First-principles data

Compound; Space group; System; Method; Remark; Result
KSnFBr2; P21/m; neutral F interstitial, 30-atom cell; rVV10; -; "total magnetization of the cell 1 Bohr magnetons; largest local spin magnetic moment μ_spin 0.137 Bohr magnetons"
Ti3Te; Pm-3n; -; LDA; -; calculated band gap 0.0 eV
CaMn2Bi2; P2_1/m; (010) facet, 6.1 Å film; PBEsol; not the ground state; net magnetization 1.3 μB per atom
TiMo2; -; (110) film, about 11 Å thick, with Al for the outermost Ti; SOGGA; -; E_vac − E_F 4.5 eV
Ga4P3Sb; I-42m; (100) surface, 14.0 Å film; r2SCAN; -; electron affinity (EA) 4.5 eV
FeAg3C6N6; P-31m; phosphorus on the carbon site, 1 in 12; PBEsol; -; "DOS within ~0.4 eV of E_F 0.307 states/eV per atom; spin polarization around the Fermi energy -32.83 %; total magnetization of the cell 0.995 Bohr magnetons; largest local spin magnetic moment μ_spin 0.641 Bohr magnetons"
K4AuCl3; Pm-3m; Te substituting for Cl, 1 in 12; LDA; -; "total magnetization of the cell 1 Bohr magnetons; largest local spin magnetic moment μ_spin 0.745 Bohr magnetons"
delafossite CuAlO2; R-3m; (11-20) facet, 10.0 Å film; r2SCAN; -; IP 4.6 eV
Zr2AuAg; I4/mmm; (100) surface, 4.2 Å film; EAM (force field); -; γ_surf 1.4 J m⁻²
SrMgZnGa2; I-4m2; (100) facet, 4.4 Å film; HSE06; doubtful; DOS within ~0.2 eV of E_F 0.327 states/eV per atom
RuCo2Ni2Al5; Amm2; -; r2SCAN; -; net magnetization 0.1 μB per atom
TiAu2Zn2; Cmcm; (110) facet, 8.2 Å film; HSE06; -; DOS within ~0.2 eV of E_F 0.459 states/eV per atom
ordered Nb3Te0.5Se0.5; Pm-3; -; PBEsol; -; formation enthalpy -0.2 eV per atom
TiMnPtAl; F-43m; Ta substituting for Ti, 1 in 8; PBEsol; -; substitution energy 1.2 eV
Zn4STe3; P3m1; Sb substituting for Te (site 2 of 3), 1 in 12; HSE06; doubtful; calculated widest band gap in the vicinity of the Fermi level 1.040 eV
ordered HgSe0.5Te0.5; Pmn2_1; (100) facet, 9.0 Å film; mBEEF; -; electron affinity (EA) 4.4 eV
Sm-type Li; -; (0001) facet, 7.4 Å film; r2SCAN+D4; -; DOS within ~0.2 eV of E_F 0.494 states/eV per atom
ordered Zn2.5Cd0.5BPO7; P1; -; r2SCAN; -; "m_h* (harmonic average over directions) 1.923 mₑ; Zn3BPO7–Cd3BPO7 mixing energy (Cm endmembers as reference) 0.002 meV/atom"
LiSrBi; Pnma; -; HSEsol; -; calculated band gap 1.1 eV
ordered Ba0.5Sr0.5Mg2; F-43m; neutral vacant magnesium site, 24-atom cell; r2SCAN; -; "mean radial shift ⟨Δr⟩ of the defect's first neighbours (negative if inward) 0.055 Å; maximum host-atom displacement 0.075 Å"
CaCu2Al2; I4/mmm; -; LDA; -; DOS within ~0.4 eV of E_F 0.488 states/eV per atom
wolframite-type GaNbO4; -; (010) facet, 5.6 Å film; r2SCAN+D3(BJ)-ATM; doubtful: the cells may differ in a second way, such as a distortion that only some of them made, so their differences needn't come from the stated change; calculated band gap 4.1 eV
FeNi6Ga; P4/mmm; -; SOGGA11; -; "DOS within ~0.4 eV of E_F 0.936 states/eV per atom; spin polarization around the Fermi energy -26.07 %; largest local spin magnetic moment μ_spin 2.653 Bohr magnetons"
HfBi2Sb; Cmc2_1; -; r2SCAN; -; "DOS within ~0.4 eV of E_F 0.462 states/eV per atom; polycrystalline shear modulus in the Voigt-Reuss-Hill approximation 35.13 GPa; VRH-averaged elastic modulus E 90.26 GPa; HfBi3–HfSb3 mixing energy (Cmcm endmembers as reference) -0.209 meV/atom; Poisson's ratio ν_H in the Hill approximation 0.285; v_L (polycrystal) 3.241 km s⁻¹"
Ga2B2As3Sb; P1; -; LDA+SOC; -; calculated band gap 0.0 eV
ScCu5Ga7; C2; neutral carbon at an interstitial site, 26-atom cell; PBEsol; -; DOS within ~0.4 eV of E_F 0.270 states/eV per atom
ordered PbS0.2Te0.8; C2/m; (010) facet, 4.5 Å film; BEEF-vdW; -; calculated band gap 1.1 eV
AuAg5In2; Pbam; Li substituting for Ag (site 3 of 3), 1 in 20; PBEsol; -; substitution energy -0.7 eV
NiAuSn4; P4/mmm; (101) facet, 7.4 Å film; BEEF-vdW; doubtful: it includes the strain energy of another functional's geometry; γ_surf 0.3 J m⁻²
TaTi2Si3; P2/m; (100) facet, 5.6 Å film; r2SCAN+SOC; -; γ_surf 1.8 J m⁻²
SrB2MnO6; R-3; S substituting for O, 1 in 24; WC; -; "total magnetization of the cell 12 Bohr magnetons; largest local spin magnetic moment μ_spin 2.761 Bohr magnetons"
ordered Cd0.8Zn0.2S0.2Te0.8; R3m; (11-20) facet, 4.4 Å film; LDA; -; IP 5.7 eV